Simulation summary

AlGaAsP (Cm), under uniaxial strain of -1.5% in the [100] direction; GFN1-xTB (tight binding); average volume per atom: 22.1 Å³ per atom
In2Cd2O5 (P-3m1), at 4 gigapascals; rev-vdW-DF2; unit-cell parameter a: 3.331 Å; unit-cell parameter c: 12.10 Å; D_calc: 7.635 g/cm³; ⟨d_NN⟩: 2.232 Å; avg. NN distance at the In site (3 neighbors): 2.080 Å